Simulation summary

Q: What does GGA-PBE give for GaCrSe₂ [Fd3̄m]?
A: The net moment is 0.76 μB per atom.